Computed values

PBE+D3(BJ) run on NbW3S3Se5 in Pm, monoclinic, +3.6% (001) biaxial strain, out-of-plane dimension fixed finished: average nearest-neighbour interatomic distance = 2.486 Å, shortest Nb nearest-neighbour distance = 2.457 Å, longest Nb–neighbour distance in the first coordination sphere = 2.618 Å
DFT-r2SCAN run on Hf2SnS3Se3, free-standing 2D crystal, in-plane ε_xx = ε_yy = -1.5% finished: average nearest-neighbour interatomic distance = 2.577 Å, thickness d from the bottommost to the topmost atom = 3.385 Å, shortest Hf nearest-neighbour distance = 2.514 Å, longest Hf–neighbour distance in the first coordination sphere = 2.663 Å
DFT-r2SCAN run on TaPO5 in C2/c, monoclinic, -3.6% (100) biaxial strain, out-of-plane dimension fixed finished: average nearest-neighbour interatomic distance = 1.626 Å, shortest P nearest-neighbour distance = 1.514 Å, longest P–neighbour distance in the first coordination sphere = 1.530 Å
DFT-PBE run on Pd6GeSi2 in P-6, +3% biaxial strain in the (0001) plane, other dimensions held finished: average nearest-neighbour interatomic distance = 2.520 Å, shortest Pd nearest-neighbour distance = 2.487 Å, longest Pd–neighbour distance in the first coordination sphere = 3.024 Å
DFT-PBE run on HgZnSeTe in R3m, +2% uniaxial strain along [11-20], other dimensions held finished: average nearest-neighbour interatomic distance = 2.596 Å, shortest Te nearest-neighbour distance = 2.697 Å, longest Te–neighbour distance in the first coordination sphere = 2.858 Å
PBE+D3(BJ) run on ScPS2Te2 in C2, monoclinic, keeping the AlPS2Te2 lattice finished: average nearest-neighbour interatomic distance = 2.275 Å, ⟨d⟩ from the Sc site to its 2 NNs = 2.451 Å
DFT-PBEsol run on Mg2ZnO3 in Immm, -2.4% biaxial strain in the (010) plane, other dimensions held finished: average nearest-neighbour interatomic distance = 2.057 Å, shortest Zn nearest-neighbour distance = 2.092 Å, longest Zn–neighbour distance in the first coordination sphere = 2.114 Å
DFT-PBEsol run on SiV2MoO10, sheet, +1.5% uniaxial strain in its plane, at right angles to a shortest lattice vector finished: average nearest-neighbour interatomic distance = 1.668 Å, thickness d from the bottommost to the topmost atom = 5.989 Å, shortest Si nearest-neighbour distance = 1.659 Å, longest Si–neighbour distance in the first coordination sphere = 1.660 Å, in-plane transverse strain = 0.196 %
DFT-PBEsol run on MgCdZn6O8 in Cm, monoclinic, +1% (001) biaxial strain, out-of-plane dimension fixed finished: average nearest-neighbour interatomic distance = 1.989 Å, shortest Cd nearest-neighbour distance = 2.153 Å, longest Cd–neighbour distance in the first coordination sphere = 2.181 Å
DFT-PBEsol run on AuS in P63mc, hexagonal (remark: doubtful) finished: average nearest-neighbour interatomic distance = 2.341 Å, shortest distance between gold and a neighbouring atom = 2.341 Å
DFT-PBEsol run on ordered Sb2S0.5Se2.5, free-standing 2D crystal finished: average nearest-neighbour interatomic distance = 2.795 Å, thickness d from the bottommost to the topmost atom = 6.829 Å, unit-cell parameter a = 3.968 Å, unit-cell edge length b = 6.871 Å, ⟨d⟩ from the Sb site to its 6 NNs = 2.846 Å
DFT-PBE run on ScAlO3 in R3, on the lattice of GaAlO3 finished: average nearest-neighbour interatomic distance = 1.899 Å
DFT-PBEsol run on SmS in Fm-3m, +2% uniaxial strain along [110], other dimensions held finished: average nearest-neighbour interatomic distance = 2.844 Å, shortest Sm nearest-neighbour distance = 2.844 Å, longest Sm–neighbour distance in the first coordination sphere = 2.873 Å
r²SCAN+rVV10 run on W2Mo2Te5SSe2 in Cm, +2.4% biaxial strain in the (100) plane, other dimensions held finished: average nearest-neighbour interatomic distance = 2.599 Å, shortest Te nearest-neighbour distance = 2.722 Å, longest Te–neighbour distance in the first coordination sphere = 2.760 Å
PBE+D3(BJ) run on LuNbP2I2 in Pm, monoclinic, +4.5% (100) biaxial strain, out-of-plane dimension fixed finished: average nearest-neighbour interatomic distance = 2.648 Å, shortest I nearest-neighbour distance = 3.025 Å, longest I–neighbour distance in the first coordination sphere = 3.168 Å
DFT-PBEsol run on CeYCo6B4 in P6/mmm, +3% biaxial strain in the (0001) plane, other dimensions held finished: average nearest-neighbour interatomic distance = 2.240 Å, shortest Y nearest-neighbour distance = 2.947 Å, longest Y–neighbour distance in the first coordination sphere = 2.990 Å
DFT-r2SCAN run on LiBiTiSnO6 in R3, rhombohedral, ε = +2.25% along [11-20], all other strain components zero finished: average nearest-neighbour interatomic distance = 2.006 Å, shortest Li nearest-neighbour distance = 2.113 Å, longest Li–neighbour distance in the first coordination sphere = 2.607 Å
DFT-PBEsol run on Hg4S2SeTe in Pmmm, orthorhombic (remark: doubtful) finished: average nearest-neighbour interatomic distance = 2.791 Å, unit cell dimension c = 8.035 Å
DFT-PBEsol run on Cu2NBr in C2, monoclinic, keeping the Cu2NCl lattice finished: average nearest-neighbour interatomic distance = 2.017 Å, ⟨d⟩ from the Br site to its 4 NNs = 2.469 Å
DFT-PBEsol run on InGaNSb in P3m1, trigonal, +3% (0001) biaxial strain, out-of-plane dimension fixed finished: average nearest-neighbour interatomic distance = 2.214 Å, shortest Ga nearest-neighbour distance = 1.943 Å, longest Ga–neighbour distance in the first coordination sphere = 1.943 Å
DFT-PBE run on VMoC in P3m1, trigonal, +1% (11-20) biaxial strain, out-of-plane dimension fixed finished: average nearest-neighbour interatomic distance = 2.062 Å, shortest V nearest-neighbour distance = 2.034 Å, longest V–neighbour distance in the first coordination sphere = 2.045 Å
DFT-PBEsol run on SrPbSn in P63/mmc, on the lattice of SrGaSn finished: average nearest-neighbour interatomic distance = 2.964 Å, ⟨d⟩ from the Pb site to its 7 NNs = 3.106 Å
DFT-PBE run on 4H-Ge in P63/mmc, +3.6% shear strain between [1-100] and [11-20] finished: average nearest-neighbour interatomic distance = 2.482 Å, shortest Ge nearest-neighbour distance = 2.482 Å, longest Ge–neighbour distance in the first coordination sphere = 2.516 Å
DFT-r2SCAN run on WSb2 in C2/m, monoclinic, keeping the NbSb2 lattice finished: average nearest-neighbour interatomic distance = 2.834 Å, ⟨d⟩ from the W site to its 9 NNs = 2.934 Å